Calculations on an O atom (neighbours Zn at 1.90 Å (which has 3 O), In at 2.05 Å (5 O), In at 2.23 Å (6 O); 2.97 Å from the defect) at an O vacancy (charge +1; the missing O was bonded to 1 Ga and 3 Zn; nearest metals Zn at 1.8 Å, Zn at 1.9 Å, Zn at 2.6 Å, Ga at 3.0 Å and In at 3.4 Å) in InGaZnO₄ in the amorphous phase with LAK on r²SCAN geometries (remark: a learned potential made the glass; this form is never the stable one in HSE06) yield a s contribution to the local spin moment in the PAW sphere of 0.006 electrons and a p-projected spin density integrated over the atomic PAW sphere of 0.083 electrons.